At the r2SCAN meta-GGA level, LiYbW2O8 [P2/c] shows an energy offset ΔE to the next same-spin valence band of 0.03 eV.
According to r2SCAN+rVV10, CdGa4Sb4Se [R3m] has an ab-plane hole mass of 0.27 m_0 and a hole effective mass along the c axis of 4.0 m_0.
According to r2SCAN meta-GGA, Ti4Nb4Mo [I4/mmm] has a lightness (L*) of 80, an a* coordinate in CIELAB color space of 1, a CIE b* of 2 and a chroma C* of 2.
At the r2SCAN meta-GGA level, PuReB2 [Pnma] shows a resistivity–mean free path product along the worst axis of 33.7 ×10⁻¹⁶ Ω m².
According to r2SCAN shifted to the HSE06 gap, TiCoOsAl [F-43m] has an α_dir(589 nm) of 60 per μm and an ideal PCE at 0.5 μm absorber thickness (direct transitions only) of 31.4 %.
According to r2SCAN meta-GGA, HfMnRh4Zn2 [P4/mmm] has a total DOS at the Fermi energy calculated with SOC of 0.46 per eV per atom and a cohesive energy per atom with spin-orbit coupling (SOC) of 4.85 eV/atom.
At the r2SCAN meta-GGA level, RhOsO4 [Cmmm] shows a computed Eg of 0.00 eV.
At the r2SCAN meta-GGA level, La6FeAu2 [P21/c] shows a main component Vzz of the EFG tensor at Fe of 2.96 ×10²¹ V/m² and a η of the EFG at Fe of 0.39.
At the r2SCAN meta-GGA level, Sc5Sn2As [I4/mcm] shows a main component Vzz of the EFG tensor at Sn of 11.0 ×10²¹ V/m², a η of the EFG at Sn of 0.81, a main component Vzz of the EFG tensor at As of 0.37 ×10²¹ V/m², a η of the EFG at As of 0.00, a size of the As NMR quadrupolar coupling CQ of 2.79 MHz and a highest pure quadrupole resonance frequency of arsenic of 1.39 MHz.
At the r2SCAN meta-GGA level, CaLaInSn [Pmmm] shows a lightness (L*) of 79, an a* coordinate in CIELAB color space of -1, a CIE b* of 5 and a chroma C* of 5.
According to r2SCAN meta-GGA, brownmillerite Sr2In2O5 [Ima2] has a linear pressure coefficient of Eg of 12.4 meV/GPa, a computed dE_g/d ln V of -1.37 eV, a computed hydrostatic deformation potential of the lowest direct gap (dE/d ln V) of -1.37 eV and a bulk modulus (K) of 110 GPa.
According to r2SCAN meta-GGA, CdSeO4·H2O [P21/c] has an electron effective mass at 13° from the normal to the bc plane of 0.42 m_0, an electron effective mass me* along the b direction of 0.43 m_0 and an electron m* at 13° relative to the c axis of 0.49 m_0.